DFT results

Task: estimate the PW91 result for Au$_5$Ca (F$\bar{4}$3m, No. 216) (remark: doubtful: the k-mesh, or the interpolation on it, may be too coarse).
Answer: density of states at the Fermi level 0.306 states/eV per atom

Task: estimate the DFT (PBE) result for Pd2Cu2InGa (P-6m2).
Answer: density of states at the Fermi level 0.373 states/eV per atom

Q: What does DFT-LDA give for silicon carbide (P3m1, No. 156)?
A: The density of states at the Fermi level is 0.222 states/eV per atom.

Q: What does PBE+SOC give for ordered Zr$_{0.5}$Hf$_{0.5}$Cu (Pmma, No. 51) (at 4 gigapascals) (remark: doubtful: the k-mesh, or the interpolation on it, may be too coarse)?
A: The density of states at the Fermi level is 0.905 states/eV per atom.

Task: estimate the DFT-LDA result for CuZnAlSb2 (Pmmm).
Answer: density of states at the Fermi level 0.421 states/eV per atom

Q: What does optB88-vdW give for cubic Laves phase Co$_2$Ti (uniaxially strained by -3% along [001])?
A: The density of states at the Fermi level is 1.426 states/eV per atom.

Task: estimate the DFT (PBE) result for rock-salt HfN (Fm-3m).
Answer: density of states at the Fermi level 0.318 states/eV per atom and mean Fermi velocity 10.60 10⁵ m/s

Task: estimate the r2SCAN meta-GGA result for Mn$_2$BiTiO$_6$ (R3, No. 146).
Answer: density of states at the Fermi level 0.477 states/eV per atom, spin polarisation near the Fermi level -100 % and largest spin moment on one atom 4.436 μB